First-principles data

1. ScBP2 (P-3m1), -1.5% uniaxial strain along [0001]: DFT-LDA density of states within about 0.2 eV of the Fermi level 0.458 states/eV per atom
2. Hf3ZrO8 (P-4m2): r²SCAN computed smallest direct gap 4.955 eV